BeSe (F-43m), in shear on (111) along [1-10], other stresses relaxed by r²SCAN -> Be-Se bond length (most elongated bond of this type) under a shear strain of 36.8% 2.416 angstrom, Be-Se bond length (most elongated bond of this type) under a shear strain of 38.5% 2.450 angstrom, Be-Se bond length (most elongated bond of this type) under a shear strain of 39.4% 2.486 angstrom